Calculated properties

hybrid DFT (HSE06) predicts that antisite sulfur on the cadmium sublattice in ordered Mg₀.₂Cd₀.₈S in I4̄, No. 82 has a transition level ε(2+/1+) measured from the VBM of 0.19 eV, a transition level ε(2+/1+) measured down from the CBM of 2.39 eV, a transition level ε(1+/0) measured from the VBM of 0.82 eV, a transition level ε(1+/0) measured down from the CBM of 1.77 eV, a transition level ε(0/1−) measured from the VBM of 1.86 eV and a transition level ε(0/1−) measured down from the CBM of 0.73 eV.